Computed values

Calculations on a vanadium dopant on a Pd site in Pd2Ti [I4/mmm, #139] (1-in-18 replacement) with DFT (r2SCAN) yield a substitution energy of 1.0 eV.

Calculations on a neutral Y vacancy defect (Vac_Y) (site 2 of 3) in Y5S6 [C2/m, #12] (33-site supercell) with DFT (r2SCAN) yield a density of states within about 0.4 eV of the Fermi level of 0.294 states/eV per atom.

With DFT-LDA, we obtain for a dicopper tin trisulfide(100) slab [Cmc21, #36] (thickness t = 11.4 Å) an electron affinity of 4.9 eV.

Calculations on a neutral N interstitial in La4B2N5 [C2/m] (33-atom cell) with rSCAN yield a density of states within about 0.4 eV of the Fermi level of 0.112 states/eV per atom.

Calculations on a HgCd2SSe2(110) slab [Cmc21, #36] (thickness t = 12.8 Å) with HISS+SOC yield an electron affinity of 4.3 eV.

With hybrid DFT (HSE06), we obtain for a neutral Ca vacancy defect (Vac_Ca) (site 2 of 2) in Al4Pd4Ca3 [I-42m, #121] (33-site supercell) a density of states within about 0.4 eV of the Fermi level of 0.411 states/eV per atom.

With r²SCAN+D3(BJ), we obtain for a two-dimensional crystal of At2Br [C2, #5] (1 layer thick) an electron affinity of 4.8 eV.

With hybrid DFT (HSE06), we obtain for an InTi4MgN2(11-20) slab [P-6m2, #187] (thickness t = 4.6 Å) a work function of 3.5 eV.